Simulation summary

crystal & space group & method & electronic density of states near the Fermi level (within about 0.4 eV) [states/eV per atom] \\
\hline
NiAl$_{8}$ & I4/mmm & HSE06 & 0.352 \\